1. 4H-SiC, $\mathrm{W_{Si}}$ defect, polytype 4H, quasicubic silicon site, charge-neutral with 2 unpaired electrons, 1×10^20 defects per cm³, mean over all directions: HSE06 (partly with r²SCAN force constants) + T-matrix and Boltzmann transport (remark: the same calculation in r2SCAN missed its lab check; leaves out scattering by the defect's spin or reorientation; from a small supercell, whose images affect the defect strongly) phononic thermal conductivity k$_{ph}$ at 200 K 181 W/(m K), phononic thermal conductivity k$_{ph}$ at 400 K 115 W/(m K), phononic thermal conductivity k$_{ph}$ at 600 K 86.0 W/(m K)